Calculated properties

According to r2SCAN with HSE06 band edges, N_Ge in tetragonal MgGeN2 (magnesium germanium nitride) (I-42d) has a (+/0) CTL above the VBM of 2.20 eV, a (+/0) CTL below the CBM of 1.76 eV, a (0/−) CTL above the VBM of 3.05 eV and a (0/−) CTL below the CBM of 0.91 eV.